When Te on O's site in monoclinic HfO2 in P21/c (on the O site with 4 Hf neighbours at a mean 2.20 Å, net spin 1 μB at charge +5 and 0 μB at charge +4, in a metastable form at charge +5) is calculated with r2SCAN (remark: it has rearranged away from the named sites; one charge is never the lowest (negative U); an unsure charge correction; the host also self-traps holes; such barriers missed their lab check, and real ones can be far lower), the classical hole trapping barrier from configuration-coordinate potential energy curves, defect charge +4 before capture is 0.17 eV and the activation barrier for capture of a hole at charge +4, Marcus model is 0.17 eV.